First-principles data

| compound | system | method | remark | result |
|---|---|---|---|---|
| gaseous Cu(acac)(OH2) | name: (acetylacetonato)(aqua)copper | ωB97X-D3(BJ) | - | Hirshfeld charge of the copper atom 0.32 e; net charge on the acac moiety from Hirshfeld population analysis -0.45 e; Hirshfeld charge on the aqua ligand 0.13 e |
| gaseous CuF(vtms) | name: fluoro(vinyltrimethylsilane)copper | ωB97X-D3(BJ) | - | Hirshfeld charge of the copper atom 0.41 e; Hirshfeld charge of the fluorine atom -0.48 e; Hirshfeld charge on the vinyltrimethylsilane ligand 0.07 e |
| gaseous Cu(OtBu) | name: (tert-butoxo)copper | ωB97X-D3(BJ) | - | Hirshfeld charge of the copper atom 0.42 e; Hirshfeld (stockholder) charge of the t-butoxy moiety -0.42 e |
| gaseous CuCl(NCMe)⁺ | doublet, cation of: (acetonitrile)chlorocopper | ωB97X-D3(BJ) | - | Hirshfeld charge of the copper atom 0.68 e; Hirshfeld charge of the chlorine atom 0.01 e; Hirshfeld charge on the acetonitrile ligand 0.31 e; Cu Hirshfeld spin population 0.43; Cl Hirshfeld spin population 0.55; Hirshfeld spin population on the acetonitrile ligand 0.02 |
| gaseous CuH(vtms)⁺ | doublet, rearranged, cation of: hydrido(vinyltrimethylsilane)copper | ωB97X-D3(BJ) | - | Hirshfeld charge of the copper atom 0.61 e; Cu Hirshfeld spin population 0.26 |
| gaseous CuH2 | name: copper dihydride | ωB97X-D3(BJ) | - | Hirshfeld charge of the copper atom 0.32 e; charge on each hydrogen atom by Hirshfeld partitioning -0.16 e; Cu Hirshfeld spin population 0.54; Hirshfeld spin population per H atom 0.23 |
| gaseous Cu(CO)2 | name: dicarbonylcopper | ωB97X-D3(BJ) | - | Hirshfeld charge of the copper atom 0.34 e; Hirshfeld charge on each CO ligand -0.17 e; Cu Hirshfeld spin population 0.21; net spin population on each carbon monoxide ligand by Hirshfeld partitioning 0.39 |
| gaseous CuBr | name: copper monobromide | ωB97X-D3(BJ) | - | Hirshfeld charge of the copper atom 0.40 e; Hirshfeld charge of the bromine atom -0.40 e |
| gaseous CuS⁺ | triplet, cation of: copper monosulfide | ωB97X-D3(BJ) | - | Hirshfeld charge of the copper atom 0.70 e; Hirshfeld charge of the sulfur atom 0.29 e; Cu Hirshfeld spin population 0.20; S Hirshfeld spin population 1.80 |
| gaseous Cu(CNMe)⁻ | singlet, in loosely held pieces, anion of: (methyl isocyanide)copper | ωB97X-D3(BJ) | - | Hirshfeld charge of the copper atom -0.84 e |
| gaseous CuCp(CNMe) | name: (cyclopentadienyl)(methyl isocyanide)copper | ωB97X-D3(BJ) | - | Hirshfeld charge of the copper atom 0.34 e; Cp ligand charge (Hirshfeld) -0.43 e; Hirshfeld charge on the methyl isocyanide ligand 0.09 e |
| gaseous CuH(vtms)⁻ | doublet, anion of: hydrido(vinyltrimethylsilane)copper | ωB97X-D3(BJ) | - | Hirshfeld charge of the copper atom 0.07 e; Hirshfeld charge on the terminal H atom bonded to the central Cu -0.33 e; Hirshfeld charge on the vinyltrimethylsilane ligand -0.74 e; Cu Hirshfeld spin population 0.24; integrated spin density on the monoatomic H ligand of the central Cu (Hirshfeld partitioning) 0.01; Hirshfeld spin population on the vinyltrimethylsilane ligand 0.76 |
| gaseous Cu(acac)(NH3) | name: (acetylacetonato)(ammine)copper | ωB97X-D3(BJ) | - | Hirshfeld charge of the copper atom 0.30 e; net charge on the acac moiety from Hirshfeld population analysis -0.49 e; ammine ligand charge (Hirshfeld) 0.19 e |
| gaseous Cu(dmap)2⁻ | singlet, rearranged, anion of: bis(1-dimethylamino-2-propoxo)copper | ωB97X-D3(BJ) | - | Hirshfeld charge of the copper atom 0.26 e |
| gaseous Cu(NH2)⁻ | doublet, anion of: amidocopper | ωB97X-D3(BJ) | - | Hirshfeld charge of the copper atom -0.47 e; amido ligand charge (Hirshfeld) -0.53 e; Cu Hirshfeld spin population 0.91; Hirshfeld spin population on the NH2 ligand 0.09 |
| gaseous Cu(NH2)2⁻ | singlet, anion of: diamidocopper | ωB97X-D3(BJ) | - | Hirshfeld charge of the copper atom 0.08 e; Hirshfeld charge on each NH2 ligand -0.54 e |
| gaseous Cu(NH3)⁺ | singlet, cation of: amminecopper | ωB97X-D3(BJ) | - | Hirshfeld charge of the copper atom 0.68 e; ammine ligand charge (Hirshfeld) 0.32 e |
| gaseous CuCp(NMe3) | name: (cyclopentadienyl)(trimethylamine)copper | ωB97X-D3(BJ) | - | Hirshfeld charge of the copper atom 0.31 e; Cp ligand charge (Hirshfeld) -0.49 e; Hirshfeld charge on the trimethylamine ligand 0.19 e |
| gaseous Cu(acac)2⁻ | singlet, anion of: bis(acetylacetonato)copper | ωB97X-D3(BJ) | - | Hirshfeld charge of the copper atom 0.34 e; Hirshfeld charge on each acetylacetonato ligand -0.67 e |
| gaseous Cu(nacnac)(PH3) | name: (N,N'-dimethyl-2,4-pentanediiminato)(phosphine)copper | ωB97X-D3(BJ) | - | Hirshfeld charge of the copper atom 0.31 e; Hirshfeld charge on the N,N'-dimethyl-2,4-pentanediiminato ligand -0.38 e; total Hirshfeld charge q of the PH3 moiety 0.07 e |
| gaseous CuCp(CO)⁻ | doublet, anion of: carbonyl(cyclopentadienyl)copper | ωB97X-D3(BJ) | the ion is at best metastable | Hirshfeld charge of the copper atom 0.27 e; Cp ligand charge (Hirshfeld) -0.70 e; Hirshfeld fragment charge of CO -0.57 e; Cu Hirshfeld spin population 0.18; Hirshfeld spin population on the Cp ligand 0.04; integrated spin density on the CO ligand (Hirshfeld partitioning) 0.78 |
| gaseous Cu(OAc)⁻ | doublet, rearranged, anion of: (acetato)copper | ωB97X-D3(BJ) | - | Hirshfeld charge of the copper atom -0.26 e; Cu Hirshfeld spin population 0.92 |
| gaseous CuCl(OH2)⁺ | doublet, cation of: aquachlorocopper | ωB97X-D3(BJ) | - | Hirshfeld charge of the copper atom 0.67 e; Hirshfeld charge of the chlorine atom 0.05 e; Hirshfeld charge on the aqua ligand 0.29 e; Cu Hirshfeld spin population 0.39; Cl Hirshfeld spin population 0.59; Hirshfeld spin population on the aqua ligand 0.02 |
| gaseous Cu(NH2) | name: amidocopper | ωB97X-D3(BJ) | - | Hirshfeld charge of the copper atom 0.35 e; amido ligand charge (Hirshfeld) -0.35 e |